Calculated properties

With Pollmann-Büttner model on r2SCAN+rVV10, with the ions' screening, we obtain for 2H-lead diiodide a phonon-screened direct-exciton binding energy Eb of 0.0546 eV and an exciton radius for the direct transition with phonon screening of 12.7 angstrom. With optB86b-vdW, we obtain for Zr2HCl2 (C2/m) an average volume per atom of 17.9 Å³ per atom. Calculations on SnPO3F3 (P2/c) with r2SCAN+rVV10 yield a total magnetic moment per atom of 0.00 μ_B/atom. With DFT-r2SCAN, we obtain for IrNiLu2 (Fm-3m) a total magnetic moment per atom of 0.00 μ_B/atom. Calculations on TiSi3S8 (P-4) with vdW-DF-cx yield a ΔHf of -0.75 eV/atom. With DFT-PBEsol, we obtain for Zn2PdNi (P4/mmm) an intrinsic (phonon-limited) resistivity along the easy transport direction at 300 K of 2.63 μΩ·cm, a ratio of the resistivity along the least conductive direction to that along the most conductive of 2.02, a phonon contribution to the electrical resistivity at 77 K (Ziman formula) of 0.68 μΩ·cm, a temperature coefficient of the phonon-limited resistivity at 300 K of 0.36 % per K, a Drude relaxation time at 300 K of 28.6 fs and an unscreened plasma energy ħω_p calculated with the PBEsol functional of 6.57 eV. With r2SCAN+rVV10, we obtain for NbAgRb2S4 (Fddd) a total magnetic moment per atom of 0.00 μ_B/atom. Calculations on cuprous sulfate (Cu2SO4) (Fddd) with the Bethe-Salpeter equation (on r2SCAN's bands) yield a total oscillator strength f_tot of the first bright exciton of 0.85 per nm³, an E(S1) − E(T1) of 1020.0 meV, a first bright exciton's oscillator strength in its most strongly absorbed polarisation of 2.6 per nm³, a S1 exciton binding energy (BSE) of 0.487 eV and an E(first bright exciton) − E(S1) of 137 meV.